Simulation summary

According to HISS, O on N's site in beta-Si3N4 in P63/m (on the N site with 3 Si neighbours at a mean 1.73 Å, net spin 0 μB at charge +1 and 1 μB at charge 0) (remark: one charge is never the lowest (negative U); this method missed its lab check) has an ε(0/+) − Ev of 4.70 eV and an Ec − ε(0/+) of 1.93 eV. According to rev-vdW-DF2, RuCp2 on bare Ir(111) (coverage 0.98 per nm², intact) (remark: the same calculation in r2SCAN+rVV10 missed its lab check; partly dissociated, with a bond stretched by over 18%; at best metastable, as a reacted form is lower in r2SCAN+rVV10) has a ΔE_ads (negative means binding) of -1.32 eV. At the r2SCAN level, a Ga atom (bonded to 4 O; 3.98 Å from the defect) at an O vacancy (charge +2; the missing O was bonded to 1 In, 1 Ga and 1 Zn; nearest metals In at 2.5 Å, Zn at 2.7 Å, Ga at 2.8 Å, Zn at 3.0 Å and In at 3.1 Å) in low-density amorphous InGaZnO4 (5.24 g/cm³) (remark: not checked against measurements; a learned potential made the glass; without the cell's charged background, about 0.2 eV higher per unit of positive charge; with the core hole its sign may differ) shows a ΔEB(Ga 1s, initial state) with respect to the pristine-film Ga average of 0.17 eV and an initial-state Ga 1s core-level binding energy shift relative to the same atom in the defect-free structure of 0.09 eV. At the HSE06 on r2SCAN+rVV10 geometries level, an O-site vacancy at the (010)-plane 180° domain wall in Pca2₁ orthorhombic HfO2 (with the tetragonal pattern reversed and the polar layers in register, which is locally Pbca, charge +2, defect at (0.25, 0.25, 0.25) of the non-polar parent's cell, 4-fold O site, one defect per 53 Å² of wall, wall moving with oxygen crossing the cation plane) (remark: not checked against measurements) shows a ΔE‡ for motion of the undefected domain wall, same area of wall of 0.930 eV.